{"compound": "O₂Si", "space_group": "P4₁2₁2, no. 92", "system": "α-cristobalite structure, in tension along [110], other stresses relaxed", "method": "r²SCAN", "remark": "the structure may change to another form before the highest stress; past the peak, where the crystal may have given way; past the first instability in r2SCAN", "Si-O bond length (most elongated bond of this type) under a tensile strain of 55% [Å]": 2.126}